Simulation summary

Within PET-OMat-S (machine-learned potential), the point defect Fe(Mn) in MnSc2S4 in #12 (1 in every 4 substituted) is found to have a substitution energy E_sub of 0.99 eV. Within DFT-HSE06, the point defect Sn(Al) in AlPdPt2 in #69 (1 in every 8 substituted) is found to have a substitution energy E_sub of 1.13 eV. Te substituting for As in Bi4As2S3 in P-3m1 (1 in 8) was studied in SG4 (remark: doubtful: it includes the strain energy of another functional's geometry), where its substitution energy E_sub equals 0.12 eV. Within DFT-PBEsol, the point defect Sc(Zr) in Zn2Ir4ZrHf in #123 (1 in every 4 substituted) is found to have a substitution energy E_sub of -0.05 eV. Within DFT-r2SCAN, Se substituting for S (site 1 of 8) in BeCdZn2S4 in Cm (1 in 16) is found to have a substitution energy E_sub of 0.40 eV. Within DFT-r2SCAN, Ta substituting for Ti in TiMo3 in Fm-3m (1 in 8) is found to have a substitution energy E_sub of -0.09 eV. The point defect W(V) in AlCuV in #129 (1 in every 8 substituted) was studied in DFT (LDA) (remark: doubtful: it includes the strain energy of another functional's geometry), where its substitution energy E_sub equals 0.27 eV. Within DFT-HSE06, Zr substituting for In in TiAl3-type Pd3In in I4/mmm (1 in 8) is found to have a substitution energy E_sub of -1.28 eV. Within DFT (LDA), the point defect Ag(Ni) (5-fold site) in Ni3PtLa2As4 in #21 (1 in every 9 substituted) (remark: doubtful: it includes the strain energy of another functional's geometry) is found to have a substitution energy E_sub of 1.42 eV. The point defect Zn(Al) in AlBa3O5 in #140 (1 in every 8 substituted) was studied in vdW-DF2, where its substitution energy E_sub equals 6.35 eV. The point defect Cu(Mg) in inverse spinel In2MgO4 in #74 (1 in every 4 substituted) was studied in DFT-r2SCAN (remark: doubtful: the k-mesh, or the interpolation on it, may be too coarse), where its substitution energy E_sub equals 5.22 eV. The point defect Ga(Zn) (site 3 of 3) in Zn3Cu4Mg in #123 (1 in every 12 substituted) was studied in vdW-DF-cx (remark: doubtful: it includes the strain energy of another functional's geometry), where its substitution energy E_sub equals -0.01 eV. The point defect As(Se) (site 2 of 2) in Pb7S4Se3 in #12 (1 in every 9 substituted) was studied in DFT-PBEsol, where its substitution energy E_sub equals 1.70 eV. Within r2SCAN+D4, Al substituting for In in rock-salt InP in Fm-3m (1 in 16) is found to have a substitution energy E_sub of -0.34 eV. Cl substituting for Se (site 3 of 4) in MgCd5Se4Te2 in P3m1 (1 in 12) was studied in PET-OMat-S (machine-learned potential), where its substitution energy E_sub equals 0.00 eV. Within r2SCAN+SOC, the point defect Pb(Sn) (next to 3 Ge and 1 Si) in Sn2Ge7Si7 in #6 (1 in every 4 substituted) is found to have a substitution energy E_sub of 0.63 eV. Within BEEF-vdW, the point defect Sn(In) in In2NbHf5 in #12 (1 in every 8 substituted) (remark: doubtful: it includes the strain energy of another functional's geometry) is found to have a substitution energy E_sub of -0.20 eV. The point defect Bi(Sb) in SnCs2Sb2 in #15 (1 in every 12 substituted) was studied in DFT-PBEsol, where its substitution energy E_sub equals 0.16 eV. Within PET-OMat-S (machine-learned potential), the point defect Co(Cu) in Cu2Ni3La in #191 (1 in every 12 substituted) is found to have a substitution energy E_sub of 0.35 eV. Within DFT-PBEsol, the point defect Co(Al) in CaTi2O4-type Al2MgO4 (1 in every 20 substituted) is found to have a substitution energy E_sub of 6.16 eV. The point defect Pb(Cu) in SnZnCu2S4 in #121 (1 in every 10 substituted) was studied in DFT-HSE06 (remark: doubtful: it includes the strain energy of another functional's geometry), where its substitution energy E_sub equals 2.32 eV. Zn substituting for In (9-fold site) in Y3PtIn5 in P31m (1 in 15) was studied in DFT-PBEsol, where its substitution energy E_sub equals 0.11 eV. Within r2SCAN+SOC, the point defect Ta(Nb) (site 1 of 2) in monoclinic Nb6C5 (1 in every 18 substituted) (remark: doubtful: it includes the strain energy of another functional's geometry) is found to have a substitution energy E_sub of -0.07 eV. Within SevenNet-0 (machine-learned potential), As substituting for P in Ni5InP in P4/mmm (1 in 4) is found to have a substitution energy E_sub of 1.04 eV.